Formula	Space group	Functional	Result
TiTa2AgZnSn2Ge	P4	DFT-r2SCAN	largest atom-resolved magnetic moment 1.01 μ_B; saturation magnetisation μ_0M_s 0.01 T; unsigned degree of spin polarisation at E_F 5 %
nickel(III) sulfide (Ni2S3)	Pmn21	r²SCAN+rVV10	largest atom-resolved magnetic moment 1.29 μ_B; saturation magnetisation μ_0M_s 0.00 T